DFT results

| Compound | Space group | Method | Remark | Result |
|---|---|---|---|---|
| CoAl2F9 | C2/m | r²SCAN+U | - | mean spins with what they induce (Co) 4 μB |
| K2MnF5·H2O | P21/m | r²SCAN+U | - | mean spins with what they induce (Mn) 4 μB |
| CoSb2S2O4F12 | P-1 | r²SCAN+U+rVV10 | - | mean spins with what they induce (Co) 3 μB |
| Sr3Mn2GaO9 | P-3m1 | DFT-r2SCAN | - | mean spins with what they induce (Mn) 3.46 μB |
| V3Mn2Al3 | Immm | DFT-r2SCAN | - | mean spins with what they induce (Mn) 2.91 μB |
| GdCu2InO4 | P-3m1 | DFT-r2SCAN | - | mean spins with what they induce (Gd) 7 μB |
| MoOSeCl7 | P-1 | r²SCAN+U+rVV10 | - | mean spins with what they induce (Mo) 1 μB |
| MgCoSn | P4/nmm | DFT-r2SCAN | - | mean spins with what they induce (Co) 1.01 μB |
| Sr3Ag2Fe2O5Se2 | I4/mmm | DFT-r2SCAN | - | mean spins with what they induce (Fe) 4.8 μB |
| V2(SO4)3 | C2/c | r²SCAN+U | - | mean spins with what they induce (V) 2 μB |
| EuGd2O4 | Fd-3m | r²SCAN+U | - | mean spins with what they induce (Eu) 6.98 μB; mean spins with what they induce (Gd) 6.99 μB |
| Sr2YRhO6 | Fm-3m | DFT-r2SCAN | - | mean spins with what they induce (Rh) 1.99 μB |
| C12H8MnN2O4 | C2/c | r²SCAN+rVV10 | - | mean spins with what they induce (Mn) 5 μB |
| Cu2OCl2 | Fddd | r²SCAN+U | - | mean spins with what they induce (Cu) 1 μB |
| Cs2CrCl4 | Cmce | r²SCAN+U+rVV10 | - | mean spins with what they induce (Cr) 4 μB |
| Y4NiMn3O12 | P-1 | r²SCAN+U | Some of its fitted couplings may be false, so none of these values can be relied on | mean spins with what they induce (Ni) 2 μB |
| ErTi2Ga4 | I4/mmm | DFT-r2SCAN | - | mean spins with what they induce (Ti) 0.88 μB |
| MnAl2Br2Cl6 | C2/m | r²SCAN+U+rVV10 | - | mean spins with what they induce (Mn) 5 μB |
| PdSbO4 | I41md | DFT-r2SCAN | - | mean spins with what they induce (Pd) 0.99 μB |
| FrLiMnSe2 | I-4m2 | DFT-r2SCAN | - | mean spins with what they induce (Mn) 4.86 μB |
| Sr2ErReO6 | Fm-3m | DFT-r2SCAN | - | mean spins with what they induce (Re) 1.97 μB |
| RbZnCrCl6 | P312 | r²SCAN+U+rVV10 | - | mean spins with what they induce (Cr) 3 μB |
| Ba2CaBiO6 | R-3 | DFT-r2SCAN | - | mean spins with what they induce (O) 0.17 μB |
| Rb2Cu2NiF6 | C2/m | r²SCAN+U | - | mean spins with what they induce (Ni) 2 μB |